Computed values

Calculations on a Cl–Mg defect pair (Cl(O)–Mg(Zr)) in baddeleyite (zirconia) (charge -2, spin 1/2, on the O site with 3 Zr at a mean 2.09 Å, about C1 symmetry, nucleus: Zr with 7 O at 2.07 to 2.27 Å, 3.18 Å from the atom with the most spin) with r2SCAN on HSE06 geometries (remark: not checked against measurements) yield a quadrupolar coupling constant of ⁹¹Zr of -10.5 MHz.